compound  space group  case  method  remark  net spin magnetisation per cell [μB]  largest local spin magnetic moment μ_spin [μB]
Mo₄AlS₈  I4̄m2  Br-for-S substitution (3-fold site), 1 in 16  GGA-PBEsol  doubtful: the smearing may have much effect on the result  0.006  0.001